DFT (PBEsol) run on Sc4Ru3Si, (110) film, about 9 Å thick (on the ordered crystal's own axes), with Ni for the outermost Ru finished: ⟨d_NN⟩ = 2.603 Å, out-of-plane distance between the outermost atoms = 7.505 Å, separation between a replacement atom and the closest atom in the rest of the thin film = 2.478 Å
DFT (r2SCAN) run on beta-TaNO [P21/c, #14], Te_Ta center, 12.5% Te doping finished: calculated maximum gap around the Fermi energy = 1.138 eV, calculated highest occupied to lowest unoccupied eigenvalue gap = 0.000 eV; vs expt.: undoped TaNO (P21/c): band gap 2.4 eV
r2SCAN+rVV10 run on NiSi2 (nickel disilicide) [Fm-3m, #225], In_Ni center, 1/16 substitution (remark: doubtful) finished: DOS within ~0.4 eV of E_F = 0.319 states/eV per atom
DFT (PBEsol) run on BaAu2SnSb [I-4m2], (100) surface, 4.7 Å film finished: DOS within ~0.2 eV of E_F = 0.621 states/eV per atom
DFT (PBEsol) run on ScCuSe2, (110) thin film, ~11 Å thick, indexed on the ordered crystal's axes, outermost Se replaced by S finished: EA = 4.18 eV
r2SCAN+D3(BJ) run on Zr2Sn3S3Se7 [P1, #1], V_Sn^{×} center (site 1 of 3), 30-atom cell, μ_i = μ_i(pure element) finished: defect formation energy = 4.58 eV
optPBE-vdW run on NiNbO4 [C2/m, #12], (001)-oriented surface, 12.2 Å slab finished: DOS within ~0.2 eV of E_F = 0.149 states/eV per atom, electron spin polarization in an energy window around E_F = 27.53 %, max. atomic spin moment m_s = 0.958 μB
hybrid DFT (HSE06) run on IrBi2 [C2/m, #12] (remark: doubtful: it includes the strain energy of another functional's geometry) finished: ΔE_f = -0.08 eV/atom
DFT (r2SCAN) run on LiScPdSn [F-43m, #216] finished: ΔE_f = -0.84 eV/atom
DFT (PBEsol) run on Ti2CoGa [P4/mmm, #123], Ni_Co center, 1/8 substitution finished: substitution energy E_sub = -0.05 eV
DFT (PBEsol) run on Ti6Sn2O [P-3m1, #164] finished: DOS within ~0.2 eV of E_F = 0.988 states/eV per atom
vdW-DF2 run on ordered PtSSe0.5Te0.5 [Cm, #8], V_Se^{×} center (site 1 of 2), cell size N_atoms = 36 finished: DOS within ~0.4 eV of E_F = 0.264 states/eV per atom
optPBE-vdW run on Mn3Fe8Si5 [Pm-3m, #221], V_Si^{×} center (site 3 of 3), 32-atom cell, μ_i = μ_i(pure element) (remark: doubtful: it includes the strain energy of another functional's geometry) finished: defect formation energy = 2.45 eV
PET-OMAD-S+D3(BJ) (machine-learned potential) run on SiSTe [P21/c] finished: ΔE_f = -0.34 eV/atom
r2SCAN+D3(BJ)-ATM run on Cd5ZnSe5Te [Pmm2, #25], Ga_Cd center (site 5 of 5), 1/10 substitution (remark: doubtful: it includes the strain energy of another functional's geometry) finished: substitution energy E_sub = 1.09 eV
DFT (r2SCAN) run on MgAg8Sn2 [C2/m, #12], (110)-oriented surface, 7.9 Å slab finished: specific surface energy = 0.95 J m⁻²